DFT results

formula & symmetry & case & theory & remark & calculated Eg (direct) [eV] & experiment \\
\hline
InBNP & P3m1 & at 10 GPa & HSE06 & - & 0.875 & - \\
orthorhombic RbSc2Cl7 & Cmmm, #65 & (001) in-plane biaxial strain of -3% & DD-PBE0 & - & 4.919 & - \\
GaAl2Sb3 & P3m1 & at 6 GPa & GW (G0W0@PBE) & - & 1.426 & - \\
LuSc2In2N5 & Imm2 & - & r2SCAN & - & 1.647 & - \\
cubic Ba2AlNbO6 & Fm-3m, #225 & - & DSH & - & 5.597 & - \\
monoclinic BiGaO3 & Cm, #8 & at 6 GPa & HISS & - & 4.457 & - \\
trigonal Ga2Al4P3As3 & P3m1, #156 & - & HSE06 & - & 2.200 & - \\
orthorhombic K2TlPO4 & Imm2, #44 & - & DD-r2SCANH & - & 6.669 & - \\
trigonal AgSnGaF6 & P312, #149 & -3% biaxial strain in (11-20), no Poisson relaxation & HSE03 & - & 4.243 & - \\
15R-ZnS & R3m, #160 & - & HSEsol & doubtful: a label or description may not fit the structure that was computed & 3.282 & ZnS (sphalerite, F-43m): band gap = 3.7 eV (0 K) \\
rhombohedral Sr2ScNbO6 & R-3, #148 & - & HSE06 & - & 4.737 & - \\
tetragonal Al2SnSe & I-42d, #122 & - & HSE06 & - & 1.619 & - \\